Computed values

- gas-phase reaction RuClF4 + HCl → RuCl2F3 + HF: ωB97M-V//ωB97X-D3(BJ) (remark: this method missed its lab check on activation energies; the saddle lies below the separated products) 298 K activation enthalpy along the spin-quartet route from the free reactants -31.3 kJ/mol
- gas-phase abstraction Rh(EtCp)(chd) + CH3 → Rh(cyclo[CH2CHCHCHCHCH])(EtCp) + CH4, chd: 1,3-cyclohexadiene: r2SCAN-D4//ωB97X-D3(BJ) (remark: the same calculation in ωB97M-V missed its lab check on activation energies) ΔH‡(298 K) relative to separated reactants on the doublet surface 11.4 kJ/mol
- the gas-phase silylation VOCl3 + Si2Cl6 → VO(SiCl3)Cl2 + SiCl4: PBE0-D3(BJ)//ωB97X-D3(BJ) (remark: not checked against measurements) activation enthalpy at 298 K relative to the separated reactants on the singlet surface 214.6 kJ/mol
- bimolecular gas-phase exchange SiBr4 + SiH2Cl2 → SiHBr3 + SiHBrCl2: CCSD(T)//ωB97X-D3(BJ) (remark: not checked against measurements; its basis overbinds saddles with such heavy atoms, so the barrier is probably too low) activation enthalpy at 298 K relative to the separated reactants on the singlet surface 184.3 kJ/mol